First-principles data

| Compound | Space group | System | Method | Remark | Result |
|---|---|---|---|---|---|
| Na<sub>2</sub>Mn<sub>3</sub>Cl<sub>8</sub> | R-3m, #166 | at 300 K | r2SCAN+U | - | 50% thermal conductivity accumulation frequency 41 cm^-1; 90% thermal conductivity accumulation frequency 118 cm^-1 |
| Nd2Fe2O3Se2 | I4/mmm | at 300 K | r2SCAN | - | upper cut-off frequency enclosing 50% of the integrated spectral thermal conductivity κ(ω) for 100 nm grains 93 cm^-1; upper cut-off frequency enclosing 90% of the integrated spectral thermal conductivity κ(ω) for 100 nm grains 400 cm^-1 |
| Ge<sub>3</sub>Sb<sub>2</sub>O<sub>9</sub> | P6<sub>3</sub>/m, #176 | electrons as charge carriers | r2SCAN + spin-orbit coupling | - | thermopower at 900 K for a doping level of 1e+18 cm⁻³ -705 μV/K; thermopower at 900 K for a doping level of 1e+19 cm⁻³ -506 μV/K; thermopower at 900 K for a doping level of 1e+20 cm⁻³ -309 μV/K; thermopower at 900 K for a doping level of 1e+21 cm⁻³ -115 μV/K |
| PbFCl-type LaSF | - | - | r2SCAN | - | root-mean-square displacement of La along one axis at 0 K 0.034 angstrom; root-mean-square displacement of S along one axis at 0 K 0.051 angstrom; root-mean-square displacement of F along one axis at 0 K 0.062 angstrom |
| YMn3(BO3)4 | R3 | - | r2SCAN+U and HSE06 | - | second-order elastic constant C<sub>11</sub> 298 GPa; second-order elastic constant C<sub>12</sub> 154 GPa; second-order elastic constant C<sub>13</sub> 111 GPa; second-order elastic constant C<sub>33</sub> 194 GPa; second-order elastic constant C<sub>44</sub> 48.7 GPa; second-order elastic constant C<sub>14</sub> 3.6 GPa |
| Ba<sub>4</sub>SnP<sub>4</sub> | P4<sub>2</sub>/nmc, #137 | at 600 K | r2SCAN+rVV10 | - | κ<sub>L</sub> along a in a single 100 nm grain 0.68 W/(m K); lattice contribution to the thermal conductivity along b within one grain of size 100 nm 0.68 W/(m K); c-axis κ<sub>ph</sub> within one 100 nm crystallite 0.63 W/(m K) |
| Zn<sub>2</sub>SiF<sub>8</sub> | C2/m, #12 | - | r2SCAN | - | highest polar LO phonon frequency 834 cm^-1 |
| matlockite (PbClF) | - | - | r2SCAN | - | shortest Pb–F bond length 2.53 angstrom; shortest Pb–Cl bond length 3.09 angstrom |
| Na2NiH6 | Fm-3m | - | r2SCAN | - | clamped-ion dielectric permittivity ε(∞) 3.16; ionic dielectric constant ε<sub>ion</sub> 3.59; index of refraction (n) 1.78; linear birefringence 0.000; sub-bandgap reflectance 0.078; α<sub>el</sub> 8.70 Å³ per formula unit |
| BaAu<sub>2</sub>SnS<sub>4</sub> | C222<sub>1</sub>, #20 | - | r2SCAN+rVV10 and r2SCAN | signs depend on the cell's orientation | piezoelectric strain coefficient d<sub>14</sub> 4.5 pC/N; piezoelectric strain coefficient d<sub>25</sub> 2.6 pC/N; piezoelectric strain coefficient d<sub>36</sub> -4.0 pC/N |
| Ba2SrCaSb2O | Immm | - | HSE06 + spin-orbit coupling | - | intrinsic Seebeck coefficient at 600 K -43 μV/K; intrinsic Seebeck coefficient at 900 K -47 μV/K |
| Ca<sub>2</sub>V<sub>2</sub>O<sub>7</sub> | C2/m, #12 | - | r2SCAN | - | clamped-ion dielectric permittivity ε(∞) 3.49; ionic dielectric constant ε<sub>ion</sub> 5.45; index of refraction (n) 1.87; linear birefringence 0.088; sub-bandgap reflectance 0.092; α<sub>el</sub> 17.5 Å³ per formula unit |
| AgCoS<sub>2</sub> | R-3m, #166 | - | r2SCAN | - | average phonon frequency of the Ag atoms 84 cm^-1; average phonon frequency of the Co atoms 268 cm^-1; average phonon frequency of the S atoms 313 cm^-1 |
| BaPd(SeO3)2 | C2/c | holes | HSE06 + spin-orbit coupling | - | thermopower at 600 K for a doping level of 1e+18 cm⁻³ 665 μV/K; thermopower at 600 K for a doping level of 1e+19 cm⁻³ 467 μV/K; thermopower at 600 K for a doping level of 1e+20 cm⁻³ 273 μV/K; thermopower at 600 K for a doping level of 1e+21 cm⁻³ 107 μV/K |
| ordered Sr<sub>0.5</sub>Ca<sub>0.5</sub>N | C2/m, #12 | - | r2SCAN | - | ⟨ω<sub>ph</sub>⟩ 289 cm^-1; Debye temperature from the mean phonon frequency 555 K; width of the largest phonon bandgap 979 cm^-1; phonon zero-point energy E<sub>ZP</sub> 53.8 meV atom⁻¹; c<sub>v</sub> at 298 K 0.543 J g⁻¹ K⁻¹ |
| SrPtSi<sub>3</sub> | I4mm, #107 | - | PBEsol + spin-orbit coupling | - | ω<sub>p</sub> 4.5 eV; Fermi-surface rms of the electron group velocity 0.68 ×10⁶ m/s; D(E<sub>F</sub>) including both spins 0.30 per eV per atom; dimensionless electron–phonon coupling (EPC) strength λ 0.42; λ<sub>tr</sub> 0.41; phonon energy at which the cumulative transport electron-phonon coupling reaches half its total 24 meV |